According to r2SCAN, the (11-20) Ir4SiTe7 surface [No. 146] has an E_surf of 0.68 J m-2. According to r2SCAN, the (10-11) ordered OsGe0.25Si0.75 surface [No. 146] has an E_surf of 2.20 J m-2.